Simulation summary

formula & symmetry & system & functional & remark & result \\
\hline
C at a subsurface interstitial site of the Co/Si-terminated CoSi$_2$(110) surface & - & 1.2 C/nm², most stable site at a depth of 2.15–4.3 Å & BEEF-vdW on rescaled rev-vdW-DF2 geometries & the same calculation in rev-vdW-DF2 missed its lab check on pure metals; metastable, as a structure with a displaced host atom lies lower & absorption energy (C taken from gaseous CH4 minus 2 H2, negative if exothermic) 3.85 eV; energy relative to C on the surface 1.44 eV \\
monoclinic zirconia & P2$_1$/c & C interstitial defect, charge -1, spin 1/2, about C1 symmetry, nucleus: Zr with 7 O at 2.13 to 2.33 Å and 1 C at 2.19 Å, 2.19 Å from the atom with the most spin & HSE & this charge is never the stable one & quadrupole coupling eQVzz/h of ⁹¹Zr -20.8 MHz; field-gradient asymmetry η 0.42; net spin on the atom (in its Voronoi cell) 0.025 electrons; net s spin on the atom (in its PAW sphere) 0.003 electrons; net p spin on the atom (in its PAW sphere) 0.001 electrons; net d spin on the atom (in its PAW sphere) 0.012 electrons \\
m-phase (P21/c) ZrO$_2$(001) capacitor with Mo(110) top and bottom electrodes shorted together & - & 8 cation planes thick, clamped to the polar phase's lattice, twofold axis a along the polar phase's long axis, bcc Mo strained to fit the film, abrupt single-domain model, at the narrower of its two interfaces & r2SCAN+rVV10 & not checked against measurements & areal density of contacts from the film's O to the electrode's Mo 13.8 per nm²; shortest length of contacts from the film's O to the electrode's Mo 2.07 Å; mean length of contacts from the film's O to the electrode's Mo 2.20 Å; areal density of contacts from the film's Zr to the electrode's Mo 25.0 per nm²; shortest length of contacts from the film's Zr to the electrode's Mo 2.83 Å; mean length of contacts from the film's Zr to the electrode's Mo 3.34 Å \\
amorphous InGaZnO4 of low density (5.53 g/cm³) & - & Zn atom (bonded to 4 O; 3.77 Å from the defect) at an O vacancy (charge +2; the missing O was bonded to 3 In; nearest metals In at 2.3 Å, In at 2.4 Å, In at 3.0 Å, Ga at 3.5 Å and In at 3.6 Å) & r²SCAN & such values missed their lab check; a learned potential made the glass; includes a lasting rearrangement of the glass; the sign means little, as η is near 1 & quadrupole coupling C_Q of ⁶⁷Zn 24.2 MHz; field-gradient asymmetry η 1 \\
Rh & Fm-3m & (243) surface, unreconstructed, vicinal to (111) & LDA on rescaled PBEsol geometries & not checked against measurements & surface energy 3.01 J/m² \\
the gas-phase dissociation LuOF → LuF + O & - & - & CCSD(T)//ωB97X-D3(BJ) & not checked against measurements & bond dissociation energy at 0 K 5.00 eV \\
gaseous BMe2(NMe3) & - & name: dimethyl(trimethylamine)boron & ωB97M-V//ωB97X-D3(BJ) & not checked against measurements & vertical ionization energy 4.96 eV; adiabatic ionization energy 4.07 eV \\
gas-phase negative ion formation via e⁻ + FeI(CO)$_4$ → Fe(CO)$_4$⁻ + I & - & - & ωB97M-V//ωB97X-D3(BJ) & not checked against measurements & thermochemical threshold energy at 0 K 0.25 eV \\
h-BN & P63/mmc & Y on B's site & DD-RSH-CAM & a charge may not be stable & transition level above valence band (+2/+1) 0.14 eV; transition level below conduction band (+2/+1) 6.59 eV \\
beta-silicon nitride & - & Mn substitutional on Si, charge -1, spin 2, about Cs symmetry, nucleus: Si with 4 N at 1.69 to 1.75 Å, 3.1 Å from the atom with the most spin, mean of 2 alike & HSE & - & net spin on the atom (in its Voronoi cell) 0.011 electrons; net s spin on the atom (in its PAW sphere) 0.002 electrons; net p spin on the atom (in its PAW sphere) 0.004 electrons; net d spin on the atom (in its PAW sphere) 0.003 electrons \\
the reaction Ti(NH2)I2* → Ti(NH2)I* + I* on N/Ti-terminated TiN(100) & - & - & r2SCAN+rVV10//rev-vdW-DF2 & this method puts whole depositions too far uphill & reaction energy (each species adsorbed separately) 0.52 eV \\
F_O in amorphous In-Ga-Zn-O (In:Ga:Zn = 2:3:1) & - & site: O, original bonds: O–Ga 1.86 Å, O–Ga 1.87 Å, O–In 2.30 Å & r²SCAN & a learned potential made the glass; not checked against measurements; one site in one model & reaction energy of filling the O vacancy (negative if favourable) (from ½F2, charge 0 when empty and +1 when filled, Fermi level at the conduction band minimum) -4.87 eV; reaction energy of filling the O vacancy (negative if favourable) (from ½F2, charge +2 when empty and +1 when filled, Fermi level at the conduction band minimum) -4.65 eV \\
slab of Si(110) whose top-layer atoms are each capped with one F & - & etch step (*Si)(*SiF)SiF2 + HF(g) → (*Si)SiF3 + *SiHF (HF breaking the Si-Si chain bond; once the site has reacted with 1 F2), cell area 1.25 nm² & HSE06-D3(BJ)//r2SCAN+rVV10 & not checked against measurements & adsorption energy before reaction (negative if bound) -0.21 eV; reaction energy (from the separated reactants to the product) -0.91 eV \\
α-cristobalite SiO$_2$(101) at a coverage of 4.9 F/nm² & - & recoil ejection of F from the surface, kick 25° from the outward normal at a random open azimuth to the F atom, which has 1 F-Si bond to the surface and is outermost, 1.63 nm² cell at 0 K & PBEsol on r2SCAN geometries & not checked against measurements & frozen-atom removal energy (to take neutral F far away with every atom frozen) 7.38 eV \\
cyclo[CH$_2$CH$_2$CH$_2$CH$_2$CH$_2$](ads) on Ru(0001) & - & - & rev-vdW-DF2 & this method missed its lab check on binding energies & harmonic free energy of adsorption at 10 Pa (200 °C) 0.52 eV; harmonic free energy of adsorption at 10 Pa (300 °C) 0.76 eV; harmonic free energy of adsorption at 10 Pa (400 °C) 1.00 eV \\
a-Al$_2$Sc & - & melt-and-quench method & GGA-PBEsol & a learned potential made the glass & shortest distance from Sc to the nearest Sc 2.95 Å; shortest distance from Sc to the nearest Al 2.65 Å; shortest distance from Al to the nearest Al 2.43 Å \\
gas-phase reaction MoO2I2 → MoOI2 + O & - & - & rev-vdW-DF2//PBE0-D3(BJ) & not checked against measurements & reaction enthalpy at 298 K 670.6 kJ/mol \\
gaseous PtI4 & - & name: platinum tetraiodide & binary-encounter-Bethe (BEB) theory on Hartree-Fock orbitals with an ωB97M-V threshold & not checked against measurements; its ionization threshold is unsure; Hartree-Fock's electronic state may differ from DFT's & total electron-impact ionization cross section at 10 eV 0.458 Å²; total electron-impact ionization cross section at 12 eV 2.64 Å²; total electron-impact ionization cross section at 15 eV 7.10 Å²; total electron-impact ionization cross section at 20 eV 13.3 Å²; total electron-impact ionization cross section at 30 eV 20.4 Å²; total electron-impact ionization cross section at 50 eV 24.7 Å² \\
isolated system of one neutral beryllium atom and one neutral copper atom & - & lowest-energy state found, ratio of the interatomic potential to the unscreened nuclear repulsion & scalar-relativistic r2SCAN & not checked against measurements & screening function (0.8 Å apart) 0.0228; screening function (0.9 Å apart) 0.0155; screening function (1 Å apart) 0.0106; screening function (1.1 Å apart) 0.00719; screening function (1.2 Å apart) 0.00470; screening function (1.3 Å apart) 0.00280 \\
amorphous InGaZnO_x (In/Ga/Zn molar ratio 1/3/6) & - & Zn atom (neighbours O at 1.96, 2.04, 2.12 and 2.19 Å; H at 1.70 Å; nearest metal Zn at 2.86 Å; 1.7 Å from the defect) at interstitial H (charge 0; as H on metal; nearest metals Zn at 1.7 Å, Zn at 1.7 Å, Zn at 2.6 Å, Zn at 3.3 Å and Ga at 3.4 Å) & r²SCAN & a learned potential made the glass; the structure isn't a minimum in HSE06; the isotropic part lacks core polarization; this form is never the stable one in HSE06 & isotropic ⁶⁷Zn hyperfine coupling 35.3 MHz; principal ⁶⁷Zn hyperfine value (smallest in size) 28.9 MHz; principal ⁶⁷Zn hyperfine value (middle in size) 33.1 MHz; principal ⁶⁷Zn hyperfine value (largest in size) 43.9 MHz \\
gas-phase negative ion formation via e⁻ + ZnFI → ZnI⁻ + F & - & - & B2GP-PLYP-D3(BJ)//ωB97X-D3(BJ) & not checked against measurements & thermochemical threshold energy at 0 K 2.78 eV \\
a-AlN & - & one H2O molecule, most favorable site in one cell, center to nearest glass atom 2.48 Å before insertion, shortest contact after insertion 1.62 Å for H–N, no thermal motion & r2SCAN+rVV10 & a learned potential made the glass; bonds of the glass change; for the intact gas, which may also react with the glass & harmonic wavenumber of the guest with the glass held still (highest mode) 2970 cm-1; harmonic wavenumber of the guest with the glass held still (2nd highest mode) 2460 cm-1; harmonic wavenumber of the guest with the glass held still (3rd highest mode) 1590 cm-1; harmonic wavenumber of the guest with the glass held still (4th highest mode) 1070 cm-1; harmonic wavenumber of the guest with the glass held still (5th highest mode) 920 cm-1; harmonic wavenumber of the guest with the glass held still (6th highest mode) 780 cm-1 \\
bare amorphous HfO$_2$ substrate & - & inhibitor layer of (dimethylamino)trimethylsilane (bound by SiMe3(NMe2) → SiC3H9* + C2H6N*), surface cell area 1.19 nm² & rev-vdW-DF2//r2SCAN+rVV10 & r2SCAN+rVV10 missed its lab check on layers' densities and losses; one more molecule would fit; one patch of a glass that a learned potential made; sensitive to the site & saturation coverage (until sites run out or further molecules gain over 0.8 eV less than the first) 0.8 molecules per nm² \\
the gas-phase dissociative ionization e⁻ + InMe2(Me-amd) → InMe(Me-amd) + CH3⁺ + 2 e⁻ & - & Me-amd: N,N'-dimethylacetamidinato & r2SCAN-D4//ωB97X-D3(BJ) & not checked against measurements & thermochemical threshold energy at 0 K 12.64 eV \\
the reaction Al(Me-amd)Cl2* → Al(Me-amd)Cl* + Cl* on Al-terminated θ-CuAl2(001) & - & Me-amd: N,N'-dimethylacetamidinate & r2SCAN+rVV10//rev-vdW-DF2 & the same calculation in rev-vdW-DF2 missed its lab check & activation barrier from the adsorbed reactant 0.32 eV; energy of the transition state relative to the gas-phase reactant -1.68 eV \\
first transition structure in the reaction where HCl cleaves the Si–N bond of SiF$_3$–NHSiH$_3$ (a molecular model of silicon nitride) in water & - & 3 further explicit waters, etchant at 1 mol/L, its parts already together, associative path; at this point: Si-O forms & B3LYP-D4/C-PCM & - & Si-N distance (bond to the leaving group) 1.682 Å; magnitude of the imaginary frequency 119 cm-1; Si-O distance (forming bond) 2.314 Å; angle between the forming bond and the bond to the leaving group 85 degrees \\
gaseous TaCl2(OH) & - & name: dichloro(hydroxo)tantalum & ωB97M-V//ωB97X-D3(BJ) & a ground state's spin is unsure; spin-contaminated & change in the cation's energy on relaxing from the neutral's geometry -0.13 eV; change in the anion's energy on relaxing from the neutral's geometry -0.29 eV \\
amorphous Al2O3 with 7.2 OH per nm² & - & reaction O-H* + WF6 → O-WF5* + HF at a full inhibitor layer of aniline (bound by aniline + OH* → C6H6N* + H2O; 4.5 per nm²), 1.11 nm² cell & HSE06-D3(BJ)//r2SCAN+rVV10 & not checked against measurements; one patch of a glass that a learned potential made; the slab has a lower form & reaction energy (from the separated reactants to the separated products) 0.89 eV \\
gas-phase dissociation SiMe3(CH2Ph) → SiMe3 + CH2Ph & - & - & PBE0-D3(BJ)//ωB97X-D3(BJ) & not checked against measurements & bond dissociation energy at 0 K 3.28 eV \\
a-InZnO (In:Zn = 1:3) & - & In atom (bonded to 5 O and 1 H; to 6 O without the defect; 1.87 Å from the defect) at an O vacancy holding one H (charge +1; as H on metal; the missing O was bonded to 3 In and 1 Zn; nearest metals Zn at 2.0 Å, In at 2.1 Å, In at 2.2 Å, In at 2.7 Å and Zn at 2.8 Å) & LAK on r2SCAN geometries & such values missed their lab check, which had only other elements; a learned potential made the glass & quadrupole coupling C_Q of ¹¹⁵In -217 MHz \\
isolated system of one neutral phosphorus atom and one neutral titanium atom & - & lowest-lying state found, central collision (b = 0), energy in the centre-of-mass frame & scalar-relativistic LDA & not checked against measurements & distance of closest approach (at 1000 eV) 0.4458 Å; distance of closest approach (at 3000 eV) 0.2913 Å \\
tetragonal (P42/nmc) ZrO$_2$:Yb with Yb at a cation-site fraction of 12.5% and compensating V_O at an O-site fraction of 3.12% & - & zero external stress, random alloy modelled by one Zr$_{28}$Yb$_4$O$_{62}$ SQS & LDA & not checked against measurements & shortest edge of the pseudocubic cell 5.054 Å; middle edge of the pseudocubic cell 5.062 Å; longest edge of the pseudocubic cell 5.078 Å \\